Calculated properties

PBE gives cubic perovskite potassium manganese trifluoride in No. 221 (remark: not the ground state) a largest on-site spin moment of 4.477 Bohr magnetons. Measurements on KMnF3 (Pm-3m) find an ordered moment of 5.1 μB (perovskite, for Mn, neutron diffraction).
PBE0 predicts that trigonal NaGaSSe in No. 156 has a computed bandgap energy of 2.56 eV.
SCAN gives a slab cut parallel to the (100) plane of zirconium oxide (around 8 angstroms thick, outermost oxygen swapped out for selenium) an IP of 6.74 eV.
PBEsol predicts that Ge7Si5 in C2 has a computed largest eigenvalue gap in the neighborhood of the Fermi level of 0.445 eV and a computed energy gap between occupied and unoccupied states of 0.445 eV.
PBEsol predicts that the B(Si) defect (site 3 of 5) in trigonal ordered Sn0.375Si0.625 in No. 156 (1 in every 20 substituted) has a density of states N(E) averaged over approximately E_F ± 0.4 eV of 0.100 states/eV per atom.
PBE predicts that triclinic HfSnSi2O8 in No. 2 has an enthalpy of formation of -2.49 eV atom⁻¹.
PBE+D3(BJ) predicts that a 2D slab of monoclinic arsenic(III) selenide in No. 12 (thickness of 2 layers) has an average nearest-neighbour interatomic distance of 2.533 Å, a vertical distance between the top and bottom atoms of 12.41 Å and a mean interlayer distance of 6.618 Å.
GFN1-xTB (tight binding) predicts that the Vac(Zr) (q = 0) defect (next to 6 S) in hexagonal ZrSSe in No. 187 (simulation box of 24 atoms) (remark: doubtful: it relaxed to a cell whose proportions differ from the given one's by over 8%) has a density of states N(E) averaged over approximately E_F ± 0.4 eV of 0.553 states/eV per atom.